Calculated properties

DFT-HSE06 predicts that In-on-Hf substitutional defect near the amorphous HfO2/amorphous In3GaZn2O8 heterointerface (0.0 Å from interface 1 in a-In3GaZn2O8, coordinated by 6 O) (remark: one site in one model; a metastable level; the glass itself may hold the carrier; this method missed its lab check; includes rebonding) has a vertical defect level above the valence band edge of amorphous In3GaZn2O8, charge state 0 to -1 of 2.49 eV, a relaxation energy after the vertical transition from charge 0 to -1 of 1.74 eV and a total mass-weighted displacement, 0/-1 of 5.6 amu^½ Å.